Computed values

NiFe3O5F (space group P21) was studied in r2SCAN+U, where its ρ equals 5.27 g cm⁻³ and its signed distance to the hull of all other phases (positive above) equals 30 meV atom⁻¹.
Within r2SCAN+U, monoclinic sodium iron oxide NaFe2O3 (space group #4) is found to have a ρ of 4.79 g cm⁻³ and a signed distance to the hull of all other phases (positive above) of 13 meV atom⁻¹.
Within PBE, tetragonal Ba1 F1 Fe1 O2 (space group #123) is found to have a ρ of 6.07 g cm⁻³, a signed distance to the hull of all other phases (positive above) of 203 meV atom⁻¹, a cohesion energy of 5.10 eV per atom and a total density of states (TDOS) at E_F of 0.22 per eV per atom.
Within r2SCAN, LiCoSn4 (space group I4/mcm) is found to have a ρ of 7.46 g cm⁻³, a signed distance to the hull of all other phases (positive above) of 65 meV atom⁻¹, a cohesion energy of 3.27 eV per atom and a total density of states (TDOS) at E_F of 0.24 per eV per atom.
Within r2SCAN, monoclinic scandium magnesium iron silicide Sc3MgFe2Si4 (space group #8) is found to have a ρ of 3.89 g cm⁻³, a signed distance to the hull of all other phases (positive above) of 46 meV atom⁻¹, a cohesion energy of 4.77 eV per atom and a total density of states (TDOS) at E_F of 0.28 per eV per atom.
Within r2SCAN, rhombohedral platinum zirconium selenide PtZr2Se6 (space group #148) (no spin) is found to have a ρ of 6.06 g cm⁻³ and a cohesion energy of 4.70 eV per atom.
Within PBE, monoclinic Cs1 O2 Sb1 (space group #15) is found to have a ρ of 4.65 g cm⁻³, a signed distance to the hull of all other phases (positive above) of -44 meV atom⁻¹ and a cohesion energy of 3.90 eV per atom.
Within r2SCAN, monoclinic strontium bismuth osmium oxide Sr2BiOsO6 (space group #12) is found to have a ρ of 7.70 g cm⁻³, a signed distance to the hull of all other phases (positive above) of 25 meV atom⁻¹ and a cohesion energy of 5.14 eV per atom.
Within r2SCAN, rhombohedral cesium lanthanum sulfide CsLaS2 (space group #166) is found to have a ρ of 4.24 g cm⁻³, a signed distance to the hull of all other phases (positive above) of -143 meV atom⁻¹ and a cohesion energy of 4.81 eV per atom.
cubic Lu-Mn-Ru compound LuMnRu2 (space group #225) was studied in r2SCAN, where its ρ equals 11.36 g cm⁻³, its cohesion energy equals 5.21 eV per atom and its total density of states (TDOS) at E_F equals 0.751 per eV per atom.
cubic cobalt scandium actinium oxide CoScAc2O6 (space group #225) was studied in r2SCAN+U, where its ρ equals 8.72 g cm⁻³ and its signed distance to the hull of all other phases (positive above) equals -8 meV atom⁻¹.
orthorhombic Br1 Cr2 Se1 Te1 (space group #62) was studied in r2SCAN, where its ρ equals 5.30 g cm⁻³, its signed distance to the hull of all other phases (positive above) equals 41 meV atom⁻¹ and its cohesion energy equals 3.33 eV per atom.